Computed values

| crystal | symmetry | system | theory | remark | result | measured |
|---|---|---|---|---|---|---|
| Pt₃MoSe₆Te₂ | No. 25 | on the lattice of W3MoSe6Te2 | r2SCAN+D3(BJ) | - | density of electronic states g(E) within roughly 0.4 eV on either side of the Fermi level 0.536 states/eV per atom | - |
| HgCd5S2Te4 | P3m1 | - | DFT-HSE06 | - | theoretical min. direct gap 0.809 eV; hole effective mass mh* harmonically averaged over directions 0.239 m0 | - |
| Mn2B | I4/mcm | at 6 GPa | SCAN | - | density of electronic states g(E) within roughly 0.2 eV on either side of the Fermi level 0.754 states/eV per atom | - |
| C₁₀H₄Br₄N₂ | No. 9 | at 4 GPa | rVV10 | - | average electron effective mass 2.19 m0 | - |
| VNiGe | No. 62 | - | SevenNet-l3i5 (machine-learned potential) | - | enthalpy of formation -0.4 eV per atom | - |
| ThSeF₂ | No. 59 | - | DFT-PBEsol | - | hole effective mass mh* harmonically averaged over directions 0.486 m0; Hill shear modulus 44.87 GPa; Young's modulus (Voigt–Reuss–Hill average) 119.1 GPa; VRH Poisson's ratio 0.328; speed of sound (longitudinal, polycrystalline) 4.520 km s⁻¹ | - |
| MgSc2Fe | P4/mmm | +2% biaxial strain in the (001) plane | DFT-r2SCAN | doubtful | Fermi velocity averaged over the Fermi surface 3.239 10⁵ m/s; E_strained − E_unstrained 7.094 meV per atom | - |
| MgPdAu₆ | No. 139 | -2.4% biaxial strain in the (001) plane, other dimensions held | EAM (force field) | - | E_strained − E_unstrained 20.30 meV per atom; average of the two in-plane principal stresses (tension taken as positive) -8.572 GPa | - |
| Pb4SiGe3 | Pmm2 | - | DFT-HSE06 | - | theoretical energy band gap 0.0 eV | - |
| Hg₃Sn₂Se₅ | No. 139 | - | PET-OMat-S (machine-learned potential) | - | frequency of the lowest Γ-point optical mode (negative values denote imaginary frequencies) 19.40 cm^-1 | - |
| Sc₅AuAg₄ | No. 123 | - | DFT-HSE06 | - | single-crystal elastic constant C33 126.5 GPa; single-crystal elastic constant C44 55.64 GPa; VRH Poisson's ratio 0.307; speed of sound (longitudinal, polycrystalline) 4.467 km s⁻¹; transverse sound velocity vt of the polycrystalline aggregate 2.358 km s⁻¹; θD^el 288.7 K | - |
| Be5Fe | F-43m | - | DFT-HSE06 | - | magnetic moment 0.4 Bohr magnetons per atom | - |
| MgSc2HfN4 | P2/m | - | DFT-PBEsol | - | density of electronic states g(E) within roughly 0.2 eV on either side of the Fermi level 0.041 states/eV per atom | - |
| rhombohedral BTO | No. 160 | - | DFT-r2SCAN | - | theoretical energy band gap 2.7 eV | BaTiO3 (P4mm): band gap = 3.1 eV (single crystal) |
| HgAlSbSe | No. 160 | - | vdW-DF-cx | without LO-TO splitting | maximum zone-center phonon frequency (no LO-TO splitting) 338 cm^-1 | - |
| Pb2AlNbO6 | Fm-3m | +2.4% uniaxial strain along [110], other dimensions held | DFT-PBEsol | doubtful | average electron effective mass 0.30 m0 | - |